Calculated properties

Br2 Cl1 F6 K3 (space group C2/m, No. 12)
functional: DFT-PBEsol
highest Gamma-point phonon wavenumber of the calculated cell: 460.1 cm^-1
mixing energy relative to KClF$_{2}$ and KBrF$_{2}$ in the R$\bar{3}$m structure: 0.845 meV per atom

Nb2 Zr1 (space group Fmmm, No. 69)
functional: PET-OMat-S (machine-learned potential)
highest Gamma-point phonon wavenumber of the calculated cell: 216.6 cm^-1

Ga2AlIn5N8 (space group P1)
functional: DFT-r2SCAN
highest Gamma-point phonon wavenumber of the calculated cell: 671.5 cm^-1
mixing energy relative to GaAl$_{3}$N$_{4}$ and GaIn$_{3}$N$_{4}$ in the Pmn21 structure: 14.71 meV per atom

InP (indium(III) phosphide) (space group P4$_{2}$/mnm, No. 136)
functional: DFT-r2SCAN
highest Gamma-point phonon wavenumber of the calculated cell: 347.9 cm^-1

Al2BiSbO8 (space group Immm)
functional: DFT-HSE06
highest Gamma-point phonon wavenumber of the calculated cell: 789.6 cm^-1
mixing energy relative to AlBiO$_{4}$ and AlSbO$_{4}$ in the Cmmm structure: 5.811 meV per atom

Hg2 Mg1 Se3 (space group Cm, No. 8)
functional: PET-OMat-S (machine-learned potential)
highest Gamma-point phonon wavenumber of the calculated cell: 267.4 cm^-1

SiC (silicon carbide) (space group C2/m, No. 12)
functional: GFN1-xTB (tight binding)
highest Gamma-point phonon wavenumber of the calculated cell: 871.8 cm^-1

chalcopyrite MgSnAs$_{2}$ (space group I$\bar{4}$2d, No. 122)
functional: DFT-r2SCAN
highest Gamma-point phonon wavenumber of the calculated cell: 289.0 cm^-1

SrBiSbSnO6 (space group R3)
functional: DFT-PBEsol
highest Gamma-point phonon wavenumber of the calculated cell: 578.8 cm^-1

Co1 Mn1 Ru1 Sn1 (space group Pmmm, No. 47)
functional: MACE-MPA-0 (machine-learned potential)
highest Gamma-point phonon wavenumber of the calculated cell: 261.8 cm^-1
mixing energy relative to MnCo$_{2}$Sn and MnRu$_{2}$Sn in the P4/mmm structure: 32.56 meV per atom

K2SiN2 (space group I4/mmm)
functional: DFT-r2SCAN
highest Gamma-point phonon wavenumber of the calculated cell: 1255 cm^-1

Li2SrO2 (space group P-3m1)
functional: DFT-PBEsol
highest Gamma-point phonon wavenumber of the calculated cell: 574.2 cm^-1

As2 Ba1 Ca1 Zn1 (space group Cmc2$_{1}$, No. 36)
functional: DFT-r2SCAN
highest Gamma-point phonon wavenumber of the calculated cell: 248.7 cm^-1

Bi3 In8 P5 (space group I$\bar{4}$m2, No. 119)
functional: DFT-r2SCAN
highest Gamma-point phonon wavenumber of the calculated cell: 288.7 cm^-1
mixing energy relative to InP and InBi in the F$\bar{4}$3m structure: 88.62 meV per atom

Co1 Ge2 Ir1 La2 (space group P$\bar{4}$m2, No. 115)
functional: PET-OMat-S (machine-learned potential)
highest Gamma-point phonon wavenumber of the calculated cell: 239.7 cm^-1
mixing energy relative to LaCoGe and LaIrGe in the P4/nmm structure: 19.66 meV per atom

ordered Zn$_{0.25}$Cd$_{0.75}$Te (space group P$\bar{4}$3m, No. 215)
functional: DFT-r2SCAN
highest Gamma-point phonon wavenumber of the calculated cell: 160.0 cm^-1
mixing energy relative to CdTe and ZnTe in the F$\bar{4}$3m structure: 7.973 meV per atom

HfO$_{2}$ (hafnia) (space group Pa$\bar{3}$, No. 205)
functional: vdW-DF3-opt2
highest Gamma-point phonon wavenumber of the calculated cell: 684.9 cm^-1

ordered In$_{0.75}$Al$_{0.25}$As$_{0.75}$P$_{0.25}$ (space group Pmm2, No. 25)
functional: DFT-r2SCAN
highest Gamma-point phonon wavenumber of the calculated cell: 370.6 cm^-1
mixing energy relative to In$_{3}$AlP$_{4}$ and In$_{3}$AlAs$_{4}$ in the Pmm2 structure: 3.524 meV per atom

B6 Mo1 W2 (space group R$\bar{3}$m, No. 166)
functional: PET-MAD-S 1.6 (machine-learned potential)
remark: doubtful: the cells may differ in a second way, such as a distortion that only some of them made, so their differences needn't come from the stated change
highest Gamma-point phonon wavenumber of the calculated cell: 838.8 cm^-1

Hg2Zn2Se3S (space group C2)
functional: DFT-HSE06
highest Gamma-point phonon wavenumber of the calculated cell: 293.0 cm^-1
mixing energy relative to HgZnS$_{2}$ and HgZnSe$_{2}$ in the I$\bar{4}$2d structure: 3.485 meV per atom

tetragonal tungsten(VI) oxide (space group P4/ncc, No. 130), +2% isotropic strain within the (001) plane
functional: DFT-r2SCAN
remark: doubtful: the cell's symmetry or starting geometry may have kept it from a lower structure
highest Gamma-point phonon wavenumber of the calculated cell: 1079 cm^-1
mean in-plane normal stress in the tension-positive convention: 2.172 GPa

K1 O2 Sb1 (space group C2/c, No. 15)
functional: DFT-HSE06
highest Gamma-point phonon wavenumber of the calculated cell: 631.5 cm^-1

rhombohedral double perovskite Ba$_{2}$BiSbO$_{6}$
functional: DFT-PBEsol
highest Gamma-point phonon wavenumber of the calculated cell: 656.4 cm^-1

Al2 Fe1 Ir3 (space group P$\bar{3}$m1, No. 164)
functional: MACE-MPA-0 (machine-learned potential)
highest Gamma-point phonon wavenumber of the calculated cell: 347.6 cm^-1